First-principles data

Crystal	Symmetry	System	Theory	Remark	Result
Ta<sub>3</sub>Al	Cmcm, no. 63	(110) surface	DFT-r2SCAN	on (110), next to Ta	kinetic barrier to dissociation of surface-bound H<sub>2</sub>O with the r2SCAN meta-GGA 0.39 eV; H<sub>2</sub>O dissociated-state energy with the fragments next to each other (r2SCAN meta-GGA) -2.60 eV; H<sub>2</sub>O dissociation TS energy (r2SCAN) -0.667 eV
G-phase Nb<sub>6</sub>Co<sub>16</sub>Ge<sub>7</sub>	-	(111) surface	DFT-r2SCAN	on the NbCo side of (111), next to Co and Nb	kinetic barrier to dissociation of surface-bound H<sub>2</sub>O with the r2SCAN meta-GGA 0.33 eV; H<sub>2</sub>O dissociation TS energy (r2SCAN) -0.596 eV; H<sub>2</sub>O dissociated-state energy with the fragments next to each other (r2SCAN meta-GGA) -2.69 eV
NiPdSi<sub>2</sub>	Pmc2<sub>1</sub>, no. 26	(110) surface	DFT-r2SCAN	on (110), nearest to Si	kinetic barrier to dissociation of surface-bound H<sub>2</sub>O with the r2SCAN meta-GGA 0.33 eV; H<sub>2</sub>O dissociation TS energy (r2SCAN) -0.16 eV
C40 vanadium disilicide	P6<sub>4</sub>22, no. 181	(11-21) surface	DFT-r2SCAN	on (11−21), O next to V, H to Si and V	kinetic barrier to dissociation of surface-bound H<sub>2</sub>O with the r2SCAN meta-GGA 0.82 eV; H<sub>2</sub>O dissociated-state energy with the fragments next to each other (r2SCAN meta-GGA) -1.21 eV; H<sub>2</sub>O dissociation TS energy (r2SCAN) -0.078 eV